| Compound | Space group | System | Functional | Remark | Result |
|---|---|---|---|---|---|
| gas-phase ion-pair formation e⁻ + Sc(NEtMe)2(OH) → Sc(NEtMe)2⁺ (rearranged) + OH⁻ + e⁻ | - | - | B2GP-PLYP-D3(BJ)//ωB97X-D3(BJ) | not checked against measurements | thermochemical reaction threshold ΔE(0 K) 8.62 eV |
| baddeleyite-type HfO$_{2}$ | - | vacancy-C pair (Vac$_{\mathrm{O}}$–C$_{\mathrm{O}}$), on the O site with 4 Hf neighbours at a mean 2.20 Å and the O site with 3 Hf neighbours at a mean 2.08 Å, net spin 0 μB at charge 0 and 1 μB at charge -1 | HISS + one-dimensional multiphonon theory with HSE06 coupling | other routes probably dominate; such values missed their lab check badly, and real capture can be far faster | direct nonradiative multiphonon electron capture cross section at T = 300 K, initial charge state 0 2.4e-16 cm² |
| amorphous InGaZnO$_{4}$ surface with 6.9 OH groups per nm² | - | band of the O-H stretch of hydrogen-bonded OH bonded to Ga (one mode per cell) at the reacting site after the step O-H* + O-AlMe2* → (O)2AlMe* + CH4 (earlier: AlMe3 monomer binds at O-H and loses Me as CH4), 1.2 nm² cell | r2SCAN+rVV10 | one small patch, and a learned potential made the glass; noisy force constants; the product may have lower forms | Cartesian force constant of the bonded pair projected onto the bond axis 46.7 eV/Å² |
| o-HfO$_{2}$ (Pca2_1) anion-doped with S on 3.12% of the anion sublattice | - | stress-free, Hf32O62S2 cell, lowest unconstrained path found for polarization reversal in 32 formula units | PBEsol | not checked against measurements; the saddle is unconfirmed | polarization reversal barrier 36.0 meV per formula unit |
| a single Au adatom on Co(0001) under 3% of biaxial tension | - | - | r2SCAN+rVV10 | not checked against measurements | hopping barrier along the easiest diffusion direction 0.114 eV |
| elementary step CH$_{2}$C(CH$_{2}$)NCH* → CH$_{2}$C(CH$_{2}$)N* + CH* over (Ni,Si)-terminated NiSi(010) indexed with b < a < c | - | - | rev-vdW-DF2 | this method missed its lab check; the saddle has no imaginary mode on a rigid slab | reaction barrier measured from the adsorbed reactant 1.15 eV |
| O vacancy decorated with 2 F atoms in the interfacial region of orthorhombic HfO$_{2}$(100) on amorphous SiO$_{2}$ | - | 0.3 Å into the orthorhombic HfO2 from interface 1 | HSE06 | one site in one model | total spin magnetization in charge state +2 0.00 μB |
| amorphous oxide of In and Zn in the atomic ratio 1:3 | - | O atom (bonded to 2 In and 3 Zn; to 1 In and 3 Zn without the defect; 3.10 Å from the defect) at interstitial H (charge -1; as a hydroxyl; nearest metals Zn at 2.2 Å, Zn at 2.4 Å, Zn at 2.5 Å, Zn at 2.5 Å and Zn at 2.6 Å) | r²SCAN | such values missed their lab check; a learned potential made the glass; it may ionize in a larger cell; metals trap two of the electrons, and in HSE06 such forms are almost never as stable as charge +1 | C_Q (e²qQ/h) of ¹⁷O -2.49 MHz; electric-field-gradient (EFG) asymmetry η 0.56 |
| NiSi2 | Fm-3m | Pt migration by the vacancy mechanism, on Si's site, paired with a vacancy of Si | optB86b-vdW on r2SCAN geometries | not checked against measurements; a lower, disordered structure isn't counted; an upper bound; activation energies built on it missed their lab check | barrier to long-range 3D migration 1.64 eV; highest transition-state energy among the impurity hops, referenced to the ground-state impurity–vacancy complex 0.81 eV |
| amorphous In-Ga-Zn oxide (In:Ga:Zn = 1:3:2) | - | Ga atom (bonded to 5 O; 3.73 Å from the defect) at an O vacancy holding one H (charge +1; as H on metal; the missing O was bonded to 2 Ga and 2 Zn; nearest metals Zn at 1.7 Å, Ga at 1.9 Å, Ga at 2.3 Å, Zn at 2.4 Å and Ga at 3.4 Å) | r²SCAN | such values missed their lab check; a learned potential made the glass | ⁷¹Ga quadrupolar coupling constant C_Q -19.5 MHz; electric-field-gradient (EFG) asymmetry η 0.56 |
| ZrHfO$_{4}$ | Pc | Sr-F pair (Sr$_{\mathrm{Hf}}$–F$_{\mathrm{O}}$), polar orthorhombic phase, Hf and Zr in alternate (001) planes, charge 0, spin 1/2, on the O site with 2 Hf and 1 Zr at a mean 2.11 Å, about C1 symmetry | DD-PBE0 on HSE06 geometries | this charge is never the stable one; the defect's images may have set the spin's place | N↑ − N↓ summed over all F atoms 0.00 electrons; N↑ − N↓ summed over all Hf atoms -0.03 electrons; N↑ − N↓ summed over all O atoms 1.03 electrons; N↑ − N↓ summed over all Sr atoms 0.01 electrons; N↑ − N↓ summed over all Zr atoms -0.01 electrons |
| clean Si(001)-2×1 | - | band of the rock of SiH2 bonded to Cl and Ge (one mode per cell) at the reacting site after the step SiH3Cl(g) → SiH2Cl* + H* (at neighbouring atoms of two dimers in one row (bare Si and bare Ge)), 2.4 nm² cell | rev-vdW-DF2 | not checked against measurements; the product may have lower forms | IR intensity per cell from the dynamic dipole normal to the surface 0.0 km/mol |